DFT results

SrPd$_2$(111)/MoSe$_2$(0001) stack | r2SCAN+rVV10 (remark: this method failed a lab check: work of separation) | work of separation: 1.12 J/m²
S in place of Ge or Si at the interface of Si0.5Ge0.5 on Si(110), 1.19×10¹⁴ per cm² | DFT-r2SCAN (remark: the alloy is an ordered stand-in) | energy relative to the main interface site (in place of Ge, in the first atomic layer of Si0.5Ge0.5): 0.00 eV | energy relative to the main interface site (as an interstitial, in the interface): -0.04 eV | energy relative to the main interface site (in place of Ge, in the second atomic layer of Si0.5Ge0.5): 0.02 eV | energy relative to the main interface site (in place of Ge, in the interior of Si0.5Ge0.5): -0.03 eV | energy relative to the main interface site (in place of Si, in the interior of Si0.5Ge0.5): 0.10 eV | energy relative to the main interface site (as an interstitial, in the interior of Si0.5Ge0.5): -0.04 eV
TbAs(100)/Ba$_3$As$_2$O$_8$(0001) Schottky contact | r2SCAN+rVV10 with HSE06 band edges (remark: this method failed a lab check: a barrier's change between two metals on one substrate; 4f levels left out) | electron barrier: 1.91 eV | hole barrier: 4.36 eV
BaS$_3$(100)/AlNbO$_4$(001) stack | r2SCAN+rVV10 | work of separation: 0.51 J/m² | shortest distance across: 2.45 Å | interface dipole: 0.40 eV
NdCuS$_2$(001)/RbSmS$_2$(0001) interface | r2SCAN+rVV10 with HSE06 band edges (remark: 4f levels left out) | valence offset (film less substrate): -1.68 eV | conduction offset (film less substrate): -2.70 eV
a-Lu$_{0.6}$Si$_{0.4}$O$_{1.7}$/GaN insulator-semiconductor interface | DFT-r2SCAN (remark: a learned potential made the glass) | insulator density: 6.482 g/cm³ | insulator's optical permittivity: 3.036
YSi on Si(110), with interfacial Zn | r2SCAN with HSE06 band edges (remark: this method failed its lab check) | electron barrier: 0.49 eV | hole barrier: 0.63 eV
film of Hf(0001) on BaF$_2$(111) | r2SCAN+rVV10 (remark: this method failed a lab check: a work of adhesion's change between two substrates) | work of separation: 0.77 J/m² | work of adhesion (at most twice the metal's surface energy): 0.77 J/m² | contact angle: 130 degrees
a-Ta$_{0.9}$Hf$_{0.1}$O$_{2.45}$/1L-MoS$_2$ insulator-semiconductor interface | DFT-r2SCAN (remark: a learned potential made the glass; this method failed its lab check) | insulator density: 7.038 g/cm³ | insulator's optical permittivity: 3.941
largely disordered Ba3Ta on amorphous ZrO2 with 4.5 O/nm² between them | DFT-r2SCAN (remark: a learned potential made the glass) | work function of the parted electrode: 2.540 eV
Ge$_{0.90625}$Sn$_{0.09375}$/MgS heterojunction (substrate: GaAs(110)) | HSE06 + SOC | hole barrier from the first layer into the second: 3.511 eV | computed first layer's gap: 0.366 eV | computed second layer's gap: 4.532 eV
As(0001)/cubic BN(110) stack | r2SCAN+rVV10 | shortest distance across: 3.39 Å | interface dipole: 0.16 eV
Si(110)/SnO$_2$(110) interface | r2SCAN+rVV10 with HSE06 band edges | valence offset (film less substrate): 2.80 eV | conduction offset (film less substrate): 1.06 eV
ZrN on InP(001) | DFT-r2SCAN | interface energy: 1.30 J/m²
Ti3Au on diamond(001) | DFT-r2SCAN | interface energy: 2.71 J/m²
C2/m AlNbO4(20-1) on P3221 SiO2(10-10) | r2SCAN+rVV10 with HSE06 band edges | valence offset (film less substrate): 1.85 eV | conduction offset (film less substrate): -0.90 eV
C2/c Y2GeO5(20-1) on C2/m ZnV2O6(10-1) | r2SCAN+rVV10 with HSE06 band edges | valence offset (film less substrate): 0.01 eV | conduction offset (film less substrate): 2.29 eV
I4/mmm WSi2(001) on Ia-3 Mg3P2(110) | r2SCAN+rVV10 | shortest distance across: 2.27 Å | interface dipole: 0.59 eV
PtTe$_2$(0001)/RbTbS$_2$(0001) stack | r2SCAN+rVV10 (remark: this method failed a lab check: work of separation) | work of separation: 0.30 J/m²
Y$_3$TaO$_7$(010)/MnS(100) interface | r2SCAN+rVV10 with HSE06 band edges | valence offset (film less substrate): -1.45 eV | conduction offset (film less substrate): 0.79 eV
I41/amd YSi2(001) on Pm-3m SrZrO3(100) | r2SCAN+rVV10 | shortest distance across: 2.29 Å | interface dipole: 1.90 eV
Pnma LaScO3(001) on Imma NiFe2O4(100) [spinel (110)] | r2SCAN+rVV10 | work of separation: 2.59 J/m² | shortest distance across: 1.89 Å | interface dipole: -1.51 eV
Mo(110) on CaWO4(112) (scheelite structure) | r2SCAN+rVV10 (remark: this method failed a lab check: a work of adhesion's change between two substrates) | work of separation: 1.24 J/m² | work of adhesion (at most twice the metal's surface energy): 1.24 J/m² | contact angle: 129 degrees
Zr(0001)/LaCu$_2$(0001) stack | r2SCAN+rVV10 | work of separation: 3.46 J/m² | shortest distance across: 2.56 Å | contact potential: 0.05 eV
La0.5Bi0.5Sc0.75Y0.25O3/PbHf0.25Sn0.75O3 on La0.5Bi0.5Sc0.75Y0.25O3(001) | a dielectric-dependent hybrid + SOC | hole barrier from the first layer into the second: 0.145 eV | computed first layer's gap: 3.888 eV | computed second layer's gap: 3.729 eV
Ba solute in Cu | DFT-r2SCAN | slope of the stacking-fault energy: -7.205 mJ/m² per at.% | stacking-fault energy of the pure metal: 51.074 mJ/m² | volume added per dissolved atom: 25.429 Å³
TiC(100)/SiSe$_2$(010) stack | r2SCAN+rVV10 | shortest distance across: 2.98 Å | interface dipole: 0.55 eV
CuCl(100)/t-HfO$_2$(100) stack | r2SCAN+rVV10 | work of separation: 0.83 J/m² | shortest distance across: 1.89 Å | interface dipole: 2.06 eV
Cmcm DyCl3(021) on Fd-3m La2Zr2O7(110) | r2SCAN+rVV10 | work of separation: 0.82 J/m² | shortest distance across: 2.15 Å | interface dipole: 2.25 eV
CsBr(110)/SiC(110) (F$\bar{4}$3m) interface | r2SCAN+rVV10 with HSE06 band edges | valence offset (film less substrate): -2.10 eV | conduction offset (film less substrate): 1.25 eV
InP/Hg$_{0.4375}$Zn$_{0.5625}$Se heterojunction (substrate: InP(110)) | HSE06 + SOC (remark: this method failed a lab check: barrier for electrons) | electron barrier from the first layer into the second: -0.473 eV
a-Al$_{0.9}$Er$_{0.1}$O$_{1.5}$/InAlAs$_2$ insulator-semiconductor interface | dielectric-dependent PBE0 (remark: a learned potential made the glass; this method failed its lab check; 4f levels left out) | computed insulator gap: 7.150 eV